Ta2MoCo9 (R3m) was studied in DFT-r2SCAN, where its density of electronic states g(E) within roughly 0.4 eV on either side of the Fermi level equals 0.837 states/eV per atom. Within PBE+D3(BJ), Cd5Ge3H (I4/mcm) is found to have a density of electronic states g(E) within roughly 0.4 eV on either side of the Fermi level of 0.321 states/eV per atom. Within DFT-PBEsol, SiC (P3m1) is found to have a density of electronic states g(E) within roughly 0.4 eV on either side of the Fermi level of 0.118 states/eV per atom. W2MoO9 (P4/mmm) was studied in DFT-PBEsol, where its density of electronic states g(E) within roughly 0.4 eV on either side of the Fermi level equals 0.106 states/eV per atom. Within DFT-PBEsol, Hf5TiN6 (P-3m1) is found to have a density of electronic states g(E) within roughly 0.4 eV on either side of the Fermi level of 0.322 states/eV per atom. Ta2VN3 (P3) (on the lattice of Ta2NbN3) was studied in DFT-PBEsol, where its density of electronic states g(E) within roughly 0.4 eV on either side of the Fermi level equals 0.205 states/eV per atom. Within AM05, KCo2In9 (P6/mmm) (+1.5% biaxial strain in the (10-10) plane) is found to have a density of electronic states g(E) within roughly 0.4 eV on either side of the Fermi level of 0.375 states/eV per atom. Within DFT-r2SCAN, MgCdCu2O4 (Pm) (Pm order with 62% unlike pairs) (remark: doubtful) is found to have a density of electronic states g(E) within roughly 0.4 eV on either side of the Fermi level of 0.340 states/eV per atom and a spin polarization around the Fermi energy of -82.64 %. GeCo (Pm-3m) (no spin) was studied in DFT-PBEsol (remark: doubtful), where its density of electronic states g(E) within roughly 0.4 eV on either side of the Fermi level equals 1.044 states/eV per atom. Within LDA (VWN), CrSe2 (Pa-3) is found to have a density of electronic states g(E) within roughly 0.4 eV on either side of the Fermi level of 0.418 states/eV per atom, a spin polarization around the Fermi energy of -30.54 % and a largest single-site spin moment (m_max) of 2.281 Bohr magnetons. Co3Ni4Ge4 (P3m1) was studied in DFT (LDA), where its density of electronic states g(E) within roughly 0.4 eV on either side of the Fermi level equals 0.840 states/eV per atom. Within DFT-PBEsol, ordered CuS0.5Se0.5 (P3m1) (at 20 GPa) is found to have a density of electronic states g(E) within roughly 0.4 eV on either side of the Fermi level of 0.288 states/eV per atom. Within DFT-PBE, Zr2CN (P4/mmm) is found to have a density of electronic states g(E) within roughly 0.4 eV on either side of the Fermi level of 0.256 states/eV per atom, a VRH shear modulus G of 173.9 GPa, a Young's modulus (Voigt–Reuss–Hill average) of 419.4 GPa, an elastic modulus C11 of 462.4 GPa, an elastic modulus C12 of 143.6 GPa and an elastic modulus C13 of 105.6 GPa. Within DFT-PBE, Ga3Ni3P4Cl4 (Imm2) (on the lattice of Fe3Ni3P4Cl4) (remark: doubtful) is found to have a density of electronic states g(E) within roughly 0.4 eV on either side of the Fermi level of 0.285 states/eV per atom. Within DFT-PBE, TaNb5N6 (C2/m) (on the lattice of TaMo5N6) is found to have a density of electronic states g(E) within roughly 0.4 eV on either side of the Fermi level of 0.297 states/eV per atom. CuPt-type GaAs0.5Sb0.5 was studied in DFT (LDA), where its density of electronic states g(E) within roughly 0.4 eV on either side of the Fermi level equals 0.069 states/eV per atom. Within DFT-r2SCAN, PdPtGeSi (Pm) (-1.2% uniaxial strain along [001]) is found to have a density of electronic states g(E) within roughly 0.4 eV on either side of the Fermi level of 0.249 states/eV per atom, an E_strained − E_unstrained of 1.263 meV per atom and a uniaxial stress (tension positive) of -2.214 GPa. GeSi7C7Sn (P3m1) was studied in DFT-r2SCAN, where its density of electronic states g(E) within roughly 0.4 eV on either side of the Fermi level equals 0.125 states/eV per atom. Ti2MoAlC2 (P6_3mc) (at 2.5 GPa) was studied in DFT-PBE, where its density of electronic states g(E) within roughly 0.4 eV on either side of the Fermi level equals 0.352 states/eV per atom. Ru2CoNiSi8 (C2/m) (-1% biaxial strain in the (001) plane) was studied in DFT (LDA), where its density of electronic states g(E) within roughly 0.4 eV on either side of the Fermi level equals 0.245 states/eV per atom. Within DFT (LDA), VZr3SSe7 (P3m1) is found to have a density of electronic states g(E) within roughly 0.4 eV on either side of the Fermi level of 0.362 states/eV per atom, a spin polarization around the Fermi energy of 46.16 % and a largest single-site spin moment (m_max) of 1.187 Bohr magnetons. pyrite-type NiS2 (Pa-3) (+2% biaxial strain in the (001) plane) was studied in WC, where its density of electronic states g(E) within roughly 0.4 eV on either side of the Fermi level equals 0.703 states/eV per atom. Within PBE+D3(BJ), Zr4S3Se3Te2 (Pm) is found to have a density of electronic states g(E) within roughly 0.4 eV on either side of the Fermi level of 0.210 states/eV per atom. ordered PbGe2.5Si2.5 (P3m1) (+0.8% biaxial strain in the (0001) plane) was studied in LAK, where its density of electronic states g(E) within roughly 0.4 eV on either side of the Fermi level equals 0.052 states/eV per atom.